crystal	case	theory	remark	migration barrier of the Cl interstitial or interstitialcy (along [-111]) [eV]	migration barrier of the Cl interstitial or interstitialcy (along [1-12]) [eV]
Cl diffusion along the coincidence interface of Mo(110) with bcc Ta(110)	9:8 interface supercell, azimuthal rotation 19.5°, misfit strain of 1.1% and 1.1% taken up by Ta	DFT-r2SCAN	this method missed its lab check; an idealized interface; metastable, as the host can rebuild around the defect; the defect probably lies lower away from the interface; an atom of the conductor has entered the other material	0.60	0.60